Simulation summary

With r2SCAN, we obtain for a dilute Zn solute in FeB-type HfSi (Pnma) a solution energy of Zn on the Si site of -0.15 eV, a solution energy of Zn on the Si site at saturation of -0.05 eV, a change in supercell volume on replacing one silicon atom with zinc of 2.5 Å3 and an E<sub>b</sub>(Zn_Si–vacancy) of -0.58 eV.